formula  space group  case  functional  calculated band gap [eV]  experiment
rutile HfO2  P42/mnm  (001) surface, 4.8 Å film  r2SCAN  3.08  bulk HfO2 (phase not stated): band gap 6.0 eV